When Ba<sub>4</sub>PI<sub>5</sub> (space group C2/m, No. 12) is calculated with DFT (r2SCAN), the average bond length from I to its 3 closest atoms is 3.496 Å. We ran r²SCAN+D3(BJ) on Ca2CdI2Br4 (space group C2/m) and found that its average bond length from I to its 3 closest atoms is 3.053 Å and its average bond length from Br to its 3 closest atoms is 2.882 Å.